Calculated properties

We ran ωB97M-V/SMD//B3LYP-D4 with no outer waters on Fe(C7H4O3)(H2O)4⁺ (aq) (octahedral, sextet, ligand bound by 1 carboxyl O and 1 phenolic O; ligand, in any protonation state: salicylate) and found that its intrinsic atomic orbital (IAO) charge of the Fe atom is 1.89 e, its intrinsic atomic orbital charge on the salicylate ligand is -1.35 e, its mean IAO charge of the aqua ligands is 0.11 e, its partial charge on the most positive H atom from intrinsic atomic orbital analysis is 0.445 e and its integrated spin density on Fe is 4.29.

When [Fe(C4H4O6)(OH)(H2O)3]⁻(aq) (distorted trigonal bipyramidal, quintet, ligand bound by 1 carboxyl O, protonated at alcohol O ×2; ligand, in any protonation state: L-tartrate) is calculated with ωB97M-V/SMD//B3LYP-D4 with no outer waters, the intrinsic atomic orbital (IAO) charge of the Fe atom is 1.39 e, the intrinsic atomic orbital (IAO) charge of the L-tartrate ligand is -1.62 e, the mean IAO charge of the aqua ligands is 0.00 e, the IAO charge on the hydroxide ligand is -0.76 e, the partial charge on the most positive H atom from intrinsic atomic orbital analysis is 0.420 e and the integrated spin density on Fe is 3.75.

We ran ωB97M-V/SMD//B3LYP-D4 with no outer waters on aqueous [Fe(CN)2(H2O)4]⁺ (octahedral, doublet, ligand bound by 2 C; ligand, in any protonation state: cyanide) and found that its intrinsic atomic orbital (IAO) charge of the Fe atom is 1.31 e, its mean IAO partial charge per coordinated CN is -0.56 e, its mean IAO charge of the aqua ligands is 0.21 e, its partial charge on the most positive H atom from intrinsic atomic orbital analysis is 0.457 e and its integrated spin density on Fe is 1.07.

We ran ωB97M-V/SMD//B3LYP-D4 with no outer waters on aqueous [Fe(C2H5O7P2)(H2O)4]⁻ (octahedral, quintet, ligand bound by 2 phosphoryl O, protonated at alcohol O and phosphoryl O; ligand, in any protonation state: 1-hydroxyethane-1,1-diphosphonate) and found that its intrinsic atomic orbital (IAO) charge of the Fe atom is 1.41 e, its summed intrinsic-atomic-orbital charge over the 1-hydroxyethane-1,1-diphosphonate ligand is -2.54 e, its mean IAO charge of the aqua ligands is 0.03 e, its partial charge on the most positive H atom from intrinsic atomic orbital analysis is 0.433 e and its integrated spin density on Fe is 3.78.